With RPBE//r²SCAN+rVV10, we obtain for the reaction O(surface) + 2 HBr(g) → 2 Br(surface) + H2O(g) on restructured clean m-ZrO<sub>2</sub>(001) after substituting 2 Br for each of 2.8 O atoms per nm² (1.07 nm² cell) (remark: not checked against measurements; a rebuilt layer, which a real surface needn't reach) a cumulative average reaction energy up to this coverage, starting from zero of -0.92 eV and an incremental reaction energy, averaged from 0.9 per nm² up to this coverage of -0.38 eV. Calculations on the reaction 1/2 Br2(g) → Br(surface) on initially bare Si0.5Ge0.5(100), with buckled dimers (p(2×2)), after adsorbing 13.1 Br per nm² (1.23 nm² cell) with RPBE//r²SCAN+rVV10 (remark: r2SCAN+rVV10 missed its lab check on metals; a rebuilt layer, which a real surface needn't reach; one random arrangement of the alloy) yield an incremental reaction energy, averaged from 9.8 per nm² up to this coverage of -0.60 eV. Calculations on the reaction 1/2 Br2(g) → Br(surface) on Br-covered (5.1 per nm²) rearranged C54-TiSi<sub>2</sub>(001), starting from the bare surface (1.57 nm² cell) with RPBE//r²SCAN+rVV10 (remark: not checked against measurements; a rebuilt layer, which a real surface needn't reach) yield a cumulative average reaction energy up to this coverage, starting from zero of -1.96 eV and an incremental reaction energy, averaged from 3.8 per nm² up to this coverage of -2.10 eV. With r²SCAN+rVV10, we obtain for the reaction S(g) → S(surface) on S-adsorbed Mo(211) (θ = 12.4 S/nm², initially adsorbate-free surface) (0.97 nm² cell) (remark: this method missed its lab check; a rebuilt layer, which a real surface needn't reach; r2SCAN+rVV10's magnetism here may be an artefact) a cumulative average reaction energy up to this coverage, starting from zero of -5.37 eV. With r²SCAN+rVV10, we obtain for the reaction HCl(g) → HCl(surface, split or whole) on (000-1) face of 4H-SiC with one H on each top C atom, after adsorbing 6.1 HCl units per nm² (0.98 nm² cell) (remark: this method missed its lab check on metals; a rebuilt layer, which a real surface needn't reach; on the hexagonally stacked one of this polytype's two terraces) a cumulative average reaction energy up to this coverage, starting from zero of -0.67 eV and an incremental reaction energy, averaged from 4.1 per nm² up to this coverage of -0.66 eV. With rev-vdW-DF2//r²SCAN+rVV10, we obtain for the reaction HBr(g) → Br(surface) + 1/2 H2(g) on Br-adsorbed Rh(100) (θ = 0.9 Br/nm², initially adsorbate-free surface) (1.15 nm² cell) (remark: r2SCAN+rVV10 missed its lab check) a cumulative average reaction energy up to this coverage, starting from zero of -2.02 eV. Calculations on the reaction HF(g) → F(surface) + 1/2 H2(g) on initially unpassivated cubic TaN(100) with fluorine adsorbed to an areal density of 20.8 atoms/nm² (0.77 nm² cell) with RPBE//r²SCAN+rVV10 (remark: not checked against measurements; a rebuilt layer, which a real surface needn't reach; r2SCAN+rVV10's magnetism here may be an artefact; the slab may be too thin; the starting surface has a lower form) yield a cumulative average reaction energy up to this coverage, starting from zero of -1.49 eV. With RPBE//r²SCAN+rVV10, we obtain for the reaction HBr(g) → HBr(surface, split or whole) on pristine hexagonal-phase La<sub>2</sub>O<sub>3</sub>(0001) slab after HBr adsorption at 7.5 per nm² (1.20 nm² cell) (remark: not checked against measurements; a rebuilt layer, which a real surface needn't reach) a cumulative average reaction energy up to this coverage, starting from zero of -1.58 eV and an incremental reaction energy, averaged from 5.8 per nm² up to this coverage of -2.42 eV. Calculations on the reaction 2 N(surface) + 3 H2O(g) → 3 O(surface) + 2 NH3(g) on initially bare GaN(10-10), after replacing 2 N by 3 O at 6.1 places per nm² (0.99 nm² cell) with RPBE//r²SCAN+rVV10 (remark: not checked against measurements) yield a cumulative average reaction energy up to this coverage, starting from zero of -2.38 eV and an incremental reaction energy, averaged from 4.1 per nm² up to this coverage of -2.02 eV. Calculations on the reaction O(surface) + 2 HF(g) → 2 F(surface) + H2O(g) on rearranged fluorinated wurtzite ZnO(10-10) with surface F, after 4.5 O/nm² are each replaced by 2 F (1.34 nm² cell) with HSE06//r²SCAN+rVV10 (remark: not checked against measurements; a rebuilt layer, which a real surface needn't reach) yield a cumulative average reaction energy up to this coverage, starting from zero of -0.76 eV and an incremental reaction energy, averaged from 3.0 per nm² up to this coverage of -0.79 eV. With rev-vdW-DF2//r²SCAN+rVV10, we obtain for the reaction O(surface) + 2 HF(g) → 2 F(surface) + H2O(g) on GeO<sub>2</sub>(110) (rutile, initially clean) following 1:2 O-to-F exchange of 3.7 O/nm² (1.07 nm² cell) (remark: not checked against measurements; sensitive to the slab's thickness) a cumulative average reaction energy up to this coverage, starting from zero of -1.12 eV and an incremental reaction energy, averaged from 2.8 per nm² up to this coverage of -0.69 eV. Calculations on the reaction N(surface) + 3 HBr(g) → 3 Br(surface) + NH3(g) on initially bare β-Si3N4(10-10), after replacing 2.3 N per nm² by 3 Br each (1.32 nm² cell) with HSE06//r²SCAN+rVV10 (remark: not checked against measurements; a rebuilt layer, which a real surface needn't reach) yield a cumulative average reaction energy up to this coverage, starting from zero of -4.38 eV and an incremental reaction energy, averaged from 1.5 per nm² up to this coverage of -2.81 eV. Calculations on the reaction H(g) → H(surface) on Ge(111):H with one H on every top-layer Ge atom, plus 4.8 adsorbed H per nm² (1.25 nm² cell) with HSE06//r²SCAN+rVV10 (remark: r2SCAN+rVV10 missed its lab check on metals; a rebuilt layer, which a real surface needn't reach) yield a cumulative average reaction energy up to this coverage, starting from zero of -2.05 eV. With rev-vdW-DF2//r²SCAN+rVV10, we obtain for the reaction I(g) → I(surface) on initially bare Nb(110), after adsorbing 1.1 I per nm² (0.92 nm² cell) (remark: r2SCAN+rVV10 missed its lab check) a cumulative average reaction energy up to this coverage, starting from zero of -4.05 eV. With r²SCAN+rVV10, we obtain for the reaction Cl(g) → Cl(surface) on initially bare Au(111), after adsorbing 4.6 Cl per nm² (0.87 nm² cell) (remark: this method missed its lab check) a cumulative average reaction energy up to this coverage, starting from zero of -2.60 eV. Calculations on the reaction HCl(g) → Cl(surface) + 1/2 H2(g) on initially bare Ta(110), after adsorbing 6.5 Cl per nm² (0.92 nm² cell) with rev-vdW-DF2//r²SCAN+rVV10 (remark: r2SCAN+rVV10 missed its lab check) yield a cumulative average reaction energy up to this coverage, starting from zero of -2.42 eV. With r²SCAN+rVV10, we obtain for the reaction HF(g) → HF(surface, split or whole) on 3/4-ML F-covered AlN(0001) (ML = one F per top Al) after uptake of 2.0 HF per nm² (1.00 nm² cell) (remark: not checked against measurements; a rebuilt layer, which a real surface needn't reach; the polar slab has an unscreened field) a cumulative average reaction energy up to this coverage, starting from zero of -2.16 eV and an incremental reaction energy, averaged from 1.0 per nm² up to this coverage of -2.53 eV. Calculations on the reaction H(g) → H(surface) on initially unpassivated InP(110) with hydrogen adsorbed to an areal density of 10.9 atoms/nm² (1.47 nm² cell) with HSE06//r²SCAN+rVV10 (remark: r2SCAN+rVV10 missed its lab check on metals; a rebuilt layer, which a real surface needn't reach) yield a cumulative average reaction energy up to this coverage, starting from zero of -2.36 eV. With r²SCAN+rVV10, we obtain for the reaction O(surface) + 1/2 S2(g) → S(surface) + 1/2 O2(g) on initially bare α-Al2O3(1-102), after replacing 4.1 O per nm² by S (1.22 nm² cell) (remark: not checked against measurements) a cumulative average reaction energy up to this coverage, starting from zero of 2.38 eV. With r²SCAN+rVV10, we obtain for the reaction HF(g) → HF(surface, split or whole) on α-quartz SiO2(10-10) with 7.6 vicinal silanols per nm², after adsorbing 3.1 HF per nm² (1.31 nm² cell) (remark: not checked against measurements) a cumulative average reaction energy up to this coverage, starting from zero of -0.86 eV and an incremental reaction energy, averaged from 1.5 per nm² up to this coverage of -0.87 eV. Calculations on the reaction O(surface) + Cl2(g) → 2 Cl(surface) + 1/2 O2(g) on bare tetragonal SrTiO<sub>3</sub>(001), SrO-ended, after 7.4 O per nm² were each replaced by 2 Cl (1.21 nm² cell) with rev-vdW-DF2//r²SCAN+rVV10 (remark: not checked against measurements; a rebuilt layer, which a real surface needn't reach) yield a cumulative average reaction energy up to this coverage, starting from zero of -1.21 eV. With RPBE//r²SCAN+rVV10, we obtain for the reaction 1/2 S2(g) → S(surface) on S-adsorbed W(110) (θ = 1.2 S/nm², initially adsorbate-free surface) (0.85 nm² cell) (remark: r2SCAN+rVV10 missed its lab check) a cumulative average reaction energy up to this coverage, starting from zero of -3.34 eV. Calculations on the reaction S(g) → S(surface) on initially bare TiN(100), after adsorbing 2.8 S per nm² (0.71 nm² cell) with rev-vdW-DF2//r²SCAN+rVV10 (remark: not checked against measurements; a rebuilt layer, which a real surface needn't reach) yield a cumulative average reaction energy up to this coverage, starting from zero of -3.80 eV. With rev-vdW-DF2//r²SCAN+rVV10, we obtain for the reaction 1/2 Br2(g) → Br(surface) on initially bare Cu(111), after adsorbing 18.2 Br per nm² (0.66 nm² cell) (remark: r2SCAN+rVV10 missed its lab check; a lower structure may exist; a rebuilt layer, which a real surface needn't reach) a cumulative average reaction energy up to this coverage, starting from zero of -1.00 eV and an incremental reaction energy, averaged from 13.7 per nm² up to this coverage of -0.52 eV. Calculations on the reaction Cl(g) → Cl(surface) on initially bare Ru(10-10), after adsorbing 2.2 Cl per nm² (0.92 nm² cell) with RPBE//r²SCAN+rVV10 (remark: r2SCAN+rVV10 missed its lab check; its electronic state is in doubt; r2SCAN+rVV10's magnetism here may be an artefact) yield a cumulative average reaction energy up to this coverage, starting from zero of -3.51 eV.